At the DFT (PBE) level, S2 Se1 Zn3 (space group P3m1, No. 156) (remark: doubtful: it includes the strain energy of another functional's geometry) shows a formation energy per atom of -0.75 eV atom⁻¹.
When WN (P-6m2) is measured, the formation enthalpy is -24.5 kJ/mol (δ, WC-type, 298 K). According to DFT-LDA, delta-WN (space group P-6m2) has a formation energy per atom of -0.53 eV atom⁻¹.